Simulation summary

Q: What does r2SCAN+rVV10 give for CO2 adsorbed on the clean Al(111) surface (coverage 0.91 per nm², intact) (remark: at best metastable, as a reacted form is lower in r2SCAN+rVV10)?
A: The work function change on adsorption is 0.29 eV.